Computed values

1. Hf<sub>3</sub>ZrNb<sub>2</sub>Al<sub>2</sub> (Pm): r2SCAN min. directional CLTE (r2SCAN, 300 K) 2.5 ppm/°C, r2SCAN linear thermal expansion coefficient (LTEC) along the direction of maximum expansion at 300 K 11.8 ppm/°C
2. Cu<sub>3</sub>Sn (P6<sub>3</sub>/mmc): r2SCAN min. directional CLTE (r2SCAN, 300 K) 15.4 ppm/°C, r2SCAN linear thermal expansion coefficient (LTEC) along the direction of maximum expansion at 300 K 21.0 ppm/°C